Sc2OSSe in P6_3mc, no. 186, (11-20) facet, t_film = 3.6 Å | LDA | ionization energy: 6.05 eV
GaAl2P3 in P3m1, (11-20) surface, 3.9 Å film | PBEsol | ionization energy: 5.90 eV
TiSiO4 in Cmmm, no. 65, (010) facet, t_film = 12.5 Å | PBE | ionization energy: 7.61 eV
Pt2S2TeSe, two-dimensional crystal | optB88-vdW (remark: doubtful) | ionization energy: 6.43 eV
Al2GaAs3 in P3m1, no. 156, (11-20) facet, t_film = 6.0 Å | PBEsol | ionization energy: 5.27 eV
WSeTe in R3m, no. 160, two-dimensional crystal, number of layers: 1 | r2SCAN+rVV10 (remark: doubtful) | ionization energy: 5.49 eV
hexagonal La2O3 in P-3m1, no. 164, (10-11) facet, t_film = 11.8 Å | r2SCAN | ionization energy: 2.14 eV
GaBSb2 in R3m, no. 160, (11-20) facet, t_film = 6.1 Å | PBEsol | ionization energy: 3.98 eV
rock-salt MgS in Fm-3m, (001) surface, 5.2 Å film | MS2 | ionization energy: 5.99 eV
In2Al2N3P in Cm, (010) surface, 8.8 Å film | PBEsol | ionization energy: 5.36 eV
MgSiO3 in C2/m, no. 12, (100) facet, t_film = 18.5 Å | vdW-DF | ionization energy: 7.84 eV
alpha-SnO in P4/nmm, no. 129, two-dimensional crystal, 2L | optB88-vdW | ionization energy: 4.59 eV; vs experimental value: SnO (P4/nmm): ionisation energy 4.65 eV (film, p-type, measured in air, photoelectron spectroscopy in air)